Simulation summary

A surface Si atom (bonded to 3 Si, and to Hf of the adsorbate; level with the adsorbate-free surface's top heavy atom) beside the adsorbed product of the step Si-H* + HfBr4 → Si-HfBr3* + HBr on Si(100)-(2×1), with one H on each dimer atom (coverage 0.85 per nm²) was studied in HSE06 ΔSCF on r²SCAN+rVV10 geometries (remark: its lab check passed, but had no case like this; the product may have lower forms), where its E_B(Si 2p3/2) (adsorbate-free surface E_vac = 0, calibrated to one experimental line) equals 103.73 eV and its silicon 2p3/2 core-electron binding energy shift (ΔCEBE) from the same level in the substrate equals -0.18 eV.

Within PBEsol ΔSCF on r²SCAN+rVV10 geometries, a surface Si atom (bonded to 4 Ni and Si, and to C of the adsorbate; 0.2 Å above the adsorbate-free surface's top heavy atom; one of 2 alike) beside intact adsorbed C2H2 on bare (010) surface of NiSi (space group Pnma, b < a and b < c) (surface coverage 0.89 nm⁻²) (remark: its lab check passed, but had no case like this; the thin slab distorts; the surface is metastable, as it has a lower form) is found to have a Si 2p3/2 core-level binding energy relative to E_F (calibrated against one experimental peak) of 99.41 eV and a silicon 2p3/2 core-electron binding energy shift (ΔCEBE) from the same level in the substrate of -0.36 eV.

A surface Si atom (bonded to 3 O, and to N of the adsorbate; 1.4 Å below the adsorbate-free surface's top heavy atom) beside reacted SiH2(NEt2)2 (split into C4H12NSi (on O) and C4H10N (on Si)) on dried amorphous SiO₂ surface with strained, exposed Si and a free OH density of 1.4 nm⁻² (surface coverage 0.69 nm⁻²) was studied in PBEsol ΔSCF on r²SCAN+rVV10 geometries (remark: its lab check passed, but had no case like this; one small patch, and a learned potential made the glass; the surface is metastable, as it has a lower form; other products may be lower), where its E_B(Si 2p3/2) (adsorbate-free surface E_vac = 0, calibrated to one experimental line) equals 107.90 eV and its silicon 2p3/2 core-electron binding energy shift (ΔCEBE) from the same level in the substrate equals -0.67 eV.

A surface Si atom (bonded to H, 3 Co and 3 Si; 0.1 Å below the adsorbate-free surface's top heavy atom) beside reacted SiH2(NHtBu)2 (split into C8H21N2Si (on Co and Si) and H (on Co and Si)) on pristine CoSi₂(111) terminated by a complete Si–Co–Si triple layer (surface coverage 0.91 nm⁻²) was studied in RPBE ΔSCF on r²SCAN+rVV10 geometries (remark: its lab check passed, but had no case like this; other products may be lower), where its Si 2p3/2 core-level binding energy relative to E_F (calibrated against one experimental peak) equals 99.21 eV and its silicon 2p3/2 core-electron binding energy shift (ΔCEBE) from the same level in the substrate equals -0.29 eV.

Within PBEsol ΔSCF on r²SCAN+rVV10 geometries, a surface Si atom (bonded to 3 N, and to C of the adsorbate; 0.2 Å below the adsorbate-free surface's top heavy atom; Si-N 1.72 to 1.81 Å, Si-adsorbate C 1.86 Å) beside reacted SiMe3(NMe2) (split into C4H11NSi (on N and Si), H (on N) and CH3 (on Si)) on bare (0001) β-Si₃N₄ (surface coverage 0.67 nm⁻²) (remark: its lab check passed, but had no case like this; the surface is metastable, as it has a lower form; other products may be lower) is found to have an E_B(Si 2p3/2) (adsorbate-free surface E_vac = 0, calibrated to one experimental line) of 107.02 eV and a silicon 2p3/2 core-electron binding energy shift (ΔCEBE) from the same level in the substrate of 0.30 eV.

Within PBEsol ΔSCF on r²SCAN+rVV10 geometries, a Si atom (in Cl2Si; bonded to 2 Cl, and to Ru of the surface) of reacted SiCl4 (split into Cl2Si (on Ru) and 2 × Cl (on Al and Ru)) on clean (110) surface of RuAl (surface coverage 1.00 nm⁻²) (remark: its lab check passed, but had no case like this; other products may be lower) is found to have a Si 2p3/2 core-level binding energy relative to E_F (calibrated against one experimental peak) of 100.77 eV.